* monoclinic Na₂MgTiTe₄ (space group P2/m, #10): r2SCAN meta-GGA (remark: without LO-TO splitting) highest zone-center phonon 240 cm-1
* orthorhombic Cu₂GeSSe₂ (space group Cmc2₁, #36): GW (G0W0@r2SCAN) theoretical band gap 0.49 eV
* trigonal HfTi₂In₃ (space group P-3m1, #164): rev-vdW-DF2 density of states within about 0.2 eV of the Fermi level 0.917 states/eV per atom
* rhombohedral In₄GaP₂Sb₃ (space group R3m, #160), +0.8% biaxial strain parallel to (0001): HSE06 hybrid DFT energy relative to the unstrained cell 1.340 meV/atom, mean in-plane stress, positive in tension 0.885 GPa